Computed values

Crystal	Symmetry	System	Theory	Remark	Result
Cu9O2(PO4)4(OH)2	P-1	(001) surface, ending in O (out of CuO) over CuO, P (out of OP), half a plane of O, half a plane of O, O (out of OP), H, Cu, Cu (out of CuO) and O, from the bulk band edges	hybrid DFT (HSE06)	-	electron affinity χ 4.38 eV
Ca2ZnN2	I4/mmm	N vacancy	DD-RSH-CAM	further charges may be stable	E(+/0) - E$_{VBM}$ 2.02 eV; E$_{CBM}$ - E(+/0) 0.08 eV
BaYCuTe3	Cmcm	Ba vacancy	r2SCAN+rVV10 with HSE06 band edges	-	E(0/-) - E$_{VBM}$ 0.02 eV; E$_{CBM}$ - E(0/-) 1.14 eV; E(-/2-) - E$_{VBM}$ 0.09 eV; E$_{CBM}$ - E(-/2-) 1.07 eV
Ag3PO4	I-42m	(112) surface, ending in O over Ag3P, from the bulk band edges	DFT (r2SCAN)	-	electron affinity χ 5.98 eV
orthorhombic RbF·H$_{2}$O(011)	Pnma	H termination above O, H and Rb, from the bulk band edges	DFT (r2SCAN)	-	ionization potential (IP) 6.18 eV
tetragonal Sr$_{3}$SnS$_{4}$(101)	I4/mmm	a half layer of SnS termination above SrS, from the bulk band edges	hybrid DFT (HSE06)	-	ionization potential (IP) 4.37 eV
orthorhombic SnSeS	Pmn2$_{1}$	-	r2SCAN+rVV10	-	average volume per atom 24.8 Å3/atom
monoclinic Ag$_{2}$ZrTe$_{3}$(20$\bar{1}$)	C2/m	Te termination above Te and Zr, from the bulk band edges	r2SCAN+rVV10	-	electron affinity χ 4.53 eV
Tm(SeO3)Cl	Pnma	(010) surface, ending in O over TmSeOCl, from the bulk band edges	DFT (r2SCAN)	4f levels left out	ionization potential (IP) 7.84 eV
Ba4Bi2O	I4/mmm	(103) surface, ending in half a plane of Ba over Bi, from the bulk band edges	r2SCAN+rVV10	-	electron affinity χ 1.18 eV
monoclinic BaPd(SO$_{4}$)$_{2}$	C2/m	O monovacancy (V$_{\mathrm{O}}$), 8j position, fractional coordinates 0.0, 0.26, 0.31, at the defect's most favourable allowed chemical potentials	r2SCAN with HSE06 band edges	further charges may be stable	E$_{form}$ at the VBM (q = 0) 1.05 eV; E$_{form}$ at the VBM (q = -1) 3.94 eV
SrMgZnF6	P-31c	O on F's site	r2SCAN with HSE06 band edges	-	unpaired electron count at charge +1 2; unpaired electron count at charge 0 1; unpaired electron count at charge -1 0.00
tetragonal Sc$_{2}$Mg$_{2}$Ag(103)	I4/mmm	Ag termination above Sc and, on the other side, Sc termination above Mg	DFT (r2SCAN)	-	averaged surface energy E$_{surf}$ 1.19 J/m^2; mean tensile surface stress τ (in-plane average) 0.7 N/m
rhombohedral CdAl$_{4}$Sb$_{4}$S(01$\bar{1}$20)	R3m	a half layer of CdS termination above Al$_{4}$Sb$_{4}$, from the bulk band edges	r2SCAN+rVV10	-	electron affinity χ 3.97 eV
β-Si3N4	P63/m	B on Si's site	DFT (r2SCAN)	-	E(0/-) - E$_{VBM}$ 0.34 eV
tetragonal AgBiF$_{4}$	P4/mmm	F monovacancy (V$_{\mathrm{F}}$)	hybrid DFT (HSE06)	-	E(+/-) - E$_{VBM}$ 3.10 eV; E$_{CBM}$ - E(+/-) 0.71 eV
tetragonal Ga$_{2}$GeSe(001)	I$\bar{4}$2d	a half layer of Ga termination above GeSe	DFT (r2SCAN)	-	mean of the two principal surface stresses (tension positive) 0.2 N/m
rutile SnO$_{2}$	-	vacancy–F defect pair (V$_{\mathrm{Sn}}$–F$_{\mathrm{O}}$)	hybrid DFT (HSE06)	F_O–v_Sn can rearrange into a lower defect	M$_{tot}$ (q = -2) 1 μ_B; M$_{tot}$ (q = -3) 0 μ_B
tetragonal Ca$_{3}$SnTe$_{4}$	P4/mmm	Te monovacancy (V$_{\mathrm{Te}}$), Wyckoff position 1d (0.5, 0.5, 0.5)	r2SCAN+rVV10 with HSE06 band edges	-	E(0/-) - E$_{VBM}$ 0.79 eV; E$_{CBM}$ - E(0/-) 0.18 eV; E(-/2-) - E$_{VBM}$ 0.90 eV; E$_{CBM}$ - E(-/2-) 0.07 eV
monoclinic Rh$_{4}$Si$_{5}$	P2$_{1}$/m	single antimony impurity atom	DFT (r2SCAN)	it replaces Si; with a chemical potential of -0.1 eV for the replaced atom	heat of solution ΔH$_{sol}$ from the pure element 0.95 eV
antifluorite Mg$_{2}$Ge(331)	-	Mg termination above Ge, from the bulk band edges	DFT (r2SCAN)	-	ionization potential (IP) 3.78 eV
Mg4ZnO5	C2/m	Mg on Zn's site, in the growth that favours it most	r2SCAN with HSE06 band edges	Its formation energy is below zero at every Fermi level, so either the crystal takes up this defect in bulk, or a competing phase that would limit it isn't listed	E$_{form}$ at the VBM (q = 0) -0.28 eV
orthorhombic Rh$_{3}$Te$_{2}$	Cmcm	-	DFT (r2SCAN)	-	nearest-neighbour Rh–Te distance 2.63 angstrom
monoclinic AgMgNiF$_{6}$(001)	C2/c	a half layer of Ag termination above 3 F	r2SCAN+U	-	Ag magnetic moment (topmost sites, within atomic spheres) 0.03 μ_B